Simulation summary

| Crystal | Symmetry | Functional | Result |
|---|---|---|---|
| orthorhombic Na3NiH5 | Cmcm | r2SCAN | net moment 0.00 μB/atom |
| orthorhombic NaPrFe2O5 | P212121 | r2SCAN | energy of formation -2.24 eV/atom |
| LuCo3Be2 | P6/mmm | r2SCAN | density 8.45 g/cm³; energy above competing phases -4 meV/atom; cohesive energy 4.58 eV/atom; states at Fermi level 0.42 per eV per atom |
| monoclinic Ba2ZnO2Br2 | C2/m | r2SCAN | volume 25.1 Å³/atom |
| monoclinic lanthanum orthotantalate | C2/c | r2SCAN | net moment 0.00 μB/atom |
| tetragonal Na2MnKrI4 | I-42m | r2SCAN | largest atomic moment 4.44 μB; magnetisation 0.17 T; lead of parallel spins over the best other order 0.0 meV per magnetic atom |
| rhombohedral FeMoO3 | R3c | r2SCAN+U | volume 11.1 Å³/atom |
| BaMn4O5 | Immm | r2SCAN+U | volume 12.8 Å³/atom |